{"formula": "HfCuSn", "sg": "P6_3mc, #186", "case": "zirconium atom occupying a hafnium lattice site (Zr_{Hf}), 1 of 12 replaced", "xc": "r2SCAN+SOC", "remark": "doubtful: it includes the strain energy of another functional's geometry", "substitutional energy [eV]": -0.42}
{"formula": "TiSnTe4", "sg": "I-4", "case": "Se substituting for Te, 1 in 32", "xc": "rev-vdW-DF2", "substitutional energy [eV]": -0.46}
{"formula": "CsSiTe3", "sg": "Cc", "case": "Bi substituting for Si (site 1 of 2), 1 in 8", "xc": "r2SCAN+rVV10", "remark": "doubtful: it includes the strain energy of another functional's geometry", "substitutional energy [eV]": 1.08}
{"formula": "Mg2Pd5P2", "sg": "P4/mmm", "case": "Li substituting for Pd (14-fold site), 1 in 20", "xc": "MACE-MPA-0 (machine-learned potential)", "substitutional energy [eV]": 0.09}
{"formula": "MgY2Ag", "sg": "Fm-3m", "case": "Cu substituting for Ag, 1 in 8", "xc": "DFT-HSE06", "substitutional energy [eV]": 0.40}
{"formula": "Y2PTe", "sg": "R3m", "case": "Zr substituting for Y (3-fold site), 1 in 14", "xc": "vdW-DF3-opt1", "remark": "doubtful: it includes the strain energy of another functional's geometry", "substitutional energy [eV]": 0.88}
{"formula": "Ti2GaC MAX phase", "sg": "P63/mmc", "case": "W substituting for Ti, 1 in 16", "xc": "r2SCAN-L", "remark": "doubtful: it includes the strain energy of another functional's geometry", "substitutional energy [eV]": 0.92}
{"formula": "cesium fluoborate", "sg": "Pnma, #62", "case": "rubidium atom occupying a cesium lattice site (Rb_{Cs}), 1 of 4 replaced", "xc": "DFT-r2SCAN", "substitutional energy [eV]": 0.10}
{"formula": "Sn2OF5", "sg": "C2/m, #12", "case": "selenium atom occupying an oxygen lattice site (Se_{O}), 1 of 4 replaced", "xc": "DFT-HSE06", "substitutional energy [eV]": 3.45}
{"formula": "Y3ScO6", "sg": "R-3", "case": "K substituting for Sc (site 1 of 2), 1 in 4", "xc": "r2SCAN+D3(BJ)", "substitutional energy [eV]": 11.68}
{"formula": "Ti2V2GeSi", "sg": "P4mm, #99", "case": "molybdenum atom occupying a vanadium lattice site (Mo_{V}), 1 of 8 replaced", "xc": "DFT-r2SCAN", "substitutional energy [eV]": 0.26}
{"formula": "Sb2Se2Te", "sg": "R-3m, #166", "case": "silver atom occupying an antimony lattice site (Ag_{Sb}), 1 of 14 replaced", "xc": "OFR2", "remark": "doubtful: it includes the strain energy of another functional's geometry", "substitutional energy [eV]": 0.67}
{"formula": "Pb2Cd2S3Se", "sg": "R-3m, #166", "case": "tellurium atom occupying a selenium lattice site (Te_{Se}), 1 of 4 replaced", "xc": "optPBE-vdW", "remark": "doubtful: it includes the strain energy of another functional's geometry", "substitutional energy [eV]": 0.69}
{"formula": "orthorhombic perovskite potassium metaniobate", "case": "zirconium atom occupying a niobium lattice site (Zr_{Nb}), 1 of 8 replaced", "xc": "DFT-PBEsol", "substitutional energy [eV]": 0.38}
{"formula": "Ga6N4PAs", "sg": "P3m1", "case": "Fe substituting for Ga (site 5 of 6), 1 in 18", "xc": "DFT-r2SCAN", "substitutional energy [eV]": 0.95}
{"formula": "diiron silicide", "sg": "P-3m1, #164", "case": "lead atom occupying a silicon lattice site (Pb_{Si}), 1 of 12 replaced", "xc": "DFT-HSE06", "remark": "doubtful: it includes the strain energy of another functional's geometry", "substitutional energy [eV]": 0.86}
{"formula": "MoAl5", "sg": "P6_322, #182", "case": "manganese atom occupying a molybdenum lattice site (Mn_{Mo}), 1 of 6 replaced", "xc": "DFT-r2SCAN", "substitutional energy [eV]": 1.33}
{"formula": "Ru2ZnAl3", "sg": "P4/mmm, #123", "case": "lithium atom occupying a zinc lattice site (Li_{Zn}), 1 of 4 replaced", "xc": "SevenNet-0 (machine-learned potential)", "substitutional energy [eV]": -0.27}
{"formula": "Sn4Si4C3Ge5", "sg": "P1, #1", "case": "arsenic atom occupying a germanium lattice site (As_{Ge}) (site 1 of 5), 1 of 10 replaced", "xc": "DFT (LDA)", "remark": "doubtful: it includes the strain energy of another functional's geometry", "substitutional energy [eV]": 0.03}
{"formula": "barium bismuth oxide", "sg": "P-1, #2", "case": "selenium atom occupying a bismuth lattice site (Se_{Bi}) (site 2 of 2), 1 of 6 replaced", "xc": "DFT (LDA)", "remark": "doubtful: it includes the strain energy of another functional's geometry", "substitutional energy [eV]": 1.13}
{"formula": "Bi2Si2O7", "sg": "C2/m, #12", "case": "indium atom occupying a silicon lattice site (In_{Si}), 1 of 6 replaced", "xc": "DFT-r2SCAN", "substitutional energy [eV]": 6.17}
{"formula": "CrMnAs", "sg": "P4/nmm", "case": "Fe substituting for Mn, 1 in 8", "xc": "optPBE-vdW", "remark": "doubtful: it includes the strain energy of another functional's geometry", "substitutional energy [eV]": 0.29}
{"formula": "chalcopyrite ZnSiSb2", "case": "selenium atom occupying an antimony lattice site (Se_{Sb}), 1 of 32 replaced", "xc": "PET-MAD-S 1.6 (machine-learned potential)", "substitutional energy [eV]": -0.07}
{"formula": "Ta4Mo5", "sg": "I4/mmm", "case": "Nb substituting for Ta, 1 in 12", "xc": "DFT-r2SCAN", "substitutional energy [eV]": 0.07}
{"formula": "MnCo2Sn", "sg": "Fm-3m, #225", "case": "tungsten atom occupying a manganese lattice site (W_{Mn}), 1 of 8 replaced", "xc": "MACE-MPA-0 (machine-learned potential)", "substitutional energy [eV]": 0.99}
{"formula": "Ta3AlC2 MAX phase", "case": "indium atom occupying a tantalum lattice site (In_{Ta}) (3-fold site), 1 of 24 replaced", "xc": "DFT-r2SCAN", "substitutional energy [eV]": 3.99}
{"formula": "Pb3Ga3Ge2SbO14", "sg": "P321, #150", "case": "scandium atom occupying a lead lattice site (Sc_{Pb}), 1 of 6 replaced", "xc": "r2SCAN+rVV10", "substitutional energy [eV]": -3.18}
{"formula": "MgCr2Te4", "sg": "I4_1/amd, #141", "case": "cobalt atom occupying a chromium lattice site (Co_{Cr}), 1 of 8 replaced", "xc": "DFT-PBEsol", "substitutional energy [eV]": 0.43}
{"formula": "In4NP2As", "sg": "P1, #1", "case": "iron atom occupying an indium lattice site (Fe_{In}) (site 3 of 4), 1 of 16 replaced", "xc": "AM05", "remark": "doubtful: it includes the strain energy of another functional's geometry", "substitutional energy [eV]": 1.83}
{"formula": "Hf3AlN2", "sg": "P6_3/mmc, #194", "case": "germanium atom occupying an aluminum lattice site (Ge_{Al}), 1 of 8 replaced", "xc": "MACE-MPA-0 (machine-learned potential)", "substitutional energy [eV]": -0.04}
{"formula": "SrPd4In", "sg": "F-43m, #216", "case": "gold atom occupying a palladium lattice site (Au_{Pd}), 1 of 16 replaced", "xc": "PET-OMat-S (machine-learned potential)", "substitutional energy [eV]": -0.21}
{"formula": "Pd4Cu", "sg": "I4/mmm, #139", "case": "silver atom occupying a copper lattice site (Ag_{Cu}), 1 of 5 replaced", "xc": "DFT-PBEsol", "substitutional energy [eV]": 0.43}